Simulation summary

* glassy GeS₂, reaction S-S + H2O → S-OH + H-S of one molecule with one S-S bond, at one 2.05 Å bond picked for a low product, with the attacked S bonded to 2 S, and the leaving S to 1 S and 1 Ge at an angle of 98° to the bond, at the transition state: r2SCAN+rVV10 (remark: a learned potential made the glass) imaginary wavenumber with the rest of the glass held still 111 cm-1, distance from the attacked S to the leaving S 3.54 Å, distance from the attacked S to the molecule's O 1.92 Å, distance from the molecule's O to the transferred H 1.09 Å, distance from the leaving S to the transferred H 1.75 Å